Computed values

[r2SCAN] monoclinic HfO₂, space group P21/c, epitaxially strained to the (101) plane of the polar phase at +3% biaxial strain, in its own lowest-energy orientation (remark: not checked against measurements): one third of the trace of the static dielectric tensor at fixed strain = 17.7, static permittivity normal to the film (at fixed strain, with its long axis at about 45° to the film's normal, its twofold axis in the film's plane and the normal within its obtuse angle) = 19.3, direction-averaged optical permittivity = 4.66, smallest principal value of ε_r^S (static) = 14.6, intermediate principal value of the clamped static dielectric tensor = 18.3, highest principal static k value at fixed strain = 20.3
[LDA] oxygen-deficient Pb-doped rutile TiO₂ (1 Ti-site Pb and 1 O vacancy in 12 f.u.), lowest arrangement found, stress-free, space group Pm, the ideal rutile cell's axes a ≤ b, single domain at 0 K and fixed strain (remark: the same calculation in r2SCAN+rVV10 missed its lab check; the rutile cell is partly reconstructed; the rutile cell can't hold a distortion that may lower it; the cell is polar, so this may be a frozen ferroelectric's response; undoped rutile TiO2 comes out much too soft): average static permittivity ⟨ε_s⟩ = 148, static relative permittivity along the a axis = 89.4, static permittivity in the b direction = 89.4, zero-frequency relative permittivity for E ∥ c = 266
[HSE06] Al-doped ferroelectric orthorhombic HfO₂ (Pca2_1) with 12.5% of the cations substituted, the dopants clustered on neighboring sites and charge-compensating vacancies on 3.12% of the O sites, Hf₂₈Al₄O₆₂ periodic cell, no epitaxial constraint, relaxed lattice: one third of the trace of the static dielectric tensor at fixed strain = 19.9, static k value along the long a-axis at fixed strain = 17.2, constant-strain static dielectric constant, b-axis component = 21.0, static dielectric tensor component ε_33 at fixed strain, with 3 along the polar axis c = 21.4
[LDA] Ba-doped tetragonal (P42/nmc) Hf₀.₅Zr₀.₅O₂ with Ba on 3.12% of cation sites and compensating vacancies on 1.56% of O sites, polar-phase (001) in-plane lattice, ε_∥ = +2%, this phase in its lowest-energy epitaxial orientation, single quasirandom Zr₁₆Hf₁₅BaO₆₃ supercell (remark: the same calculation in r2SCAN+rVV10 missed its lab check; the tetragonal cell is distorted, and is tetragonal only on average): one third of the trace of the static dielectric tensor at fixed strain = 41.7, static permittivity normal to the film at fixed strain, with its fourfold axis in the film's plane = 48.2, smallest principal value of ε_r^S (static) = 24.3, intermediate principal value of the clamped static dielectric tensor = 43.3, highest principal static k value at fixed strain = 57.4